DFT results

Compound  Space group  System  Functional  Remark  Defect formation energy [eV]
orthorhombic Al2AgMgSr  Imm2  neutral Mg-on-Sr antisite defect, 25-atom supercell, referenced to the pure elements  PBEsol  -  1.59
tetragonal AuMgSb  I-4m2  neutral vacant Au site, (001) biaxial strain ε = -2%, 24-atom cell, relative to the pure elements  OFR2  -  0.59
orthorhombic Al8CoRu7  Cmmm  neutral Co-on-Ru antisite defect (site 1 of 4), 32-atom supercell, referenced to the pure elements  mBEEF  doubtful: it includes the strain energy of another functional's geometry  0.20
orthorhombic SnGe13  Imm2  neutral vacant Ge site (site 1 of 7), Ge-rich case, periodic cell with 28 atoms  HSE06  doubtful: it includes the strain energy of another functional's geometry  2.22
Zr2FePtSb2  I-42d  neutral Fe interstitial, 24-atom cell, from the pure elements  SCAN  doubtful: it includes the strain energy of another functional's geometry  1.70
tetragonal Pd5CoAs  P4/mmm  neutral vacant Pd site (12-fold site), 28-atom supercell, referenced to the pure elements  PBEsol  -  1.79
hexagonal ZrHfCSb  P63mc  neutral Sb self-interstitial, 32-atom supercell, referenced to the pure elements  r2SCAN  doubtful: two programs disagree under PBEsol  6.97
monoclinic Zn8Se3Te5  Cm  neutral Se-on-Te antisite defect (site 3 of 5), 32-atom supercell, referenced to the pure elements  r2SCAN-L  doubtful: it includes the strain energy of another functional's geometry  -0.58
WGa4  Im-3m  neutral Ga vacancy, 40-atom cell, W-rich  r2SCAN+D3(BJ)-ATM  -  3.71
trigonal Al3Ni2Ru  P-3m1  neutral Al-on-Ru antisite defect, 36-atom supercell, referenced to the pure elements  PBEsol  doubtful  1.28
trigonal AlGaIn4N6  P3  neutral vacant N site (next to 1 Ga and 3 In), 36-atom supercell, referenced to the pure elements  MACE-MPA-0 (machine-learned potential)  -  1.23
InGaSe2  P-6m2  neutral In vacancy (next to 1 In and 3 Se), 48-atom cell, from the pure elements  rVV10  doubtful  2.29
orthorhombic CrSi2 (chromium disilicide)  Fddd  neutral vacant Cr site, Si-rich case, periodic cell with 36 atoms  N12  -  1.28
Hf3TiN4  C2/m  neutral N vacancy (site 4 of 5), 48-atom cell, from the pure elements  r2SCAN+rVV10  doubtful: it includes the strain energy of another functional's geometry  3.57
monoclinic SnZn6Ag6  C2/m  neutral Sn-on-Zn antisite defect (site 2 of 2), 26-atom supercell, referenced to the pure elements  PET-OMat-S (machine-learned potential)  -  0.79
monoclinic Pt4Ti3Si4  C2/m  neutral vacant Si site (next to 2 Pt, 1 Si and 6 Ti), 33-atom supercell, referenced to the pure elements  rMS-RPBEl  doubtful: it includes the strain energy of another functional's geometry  2.60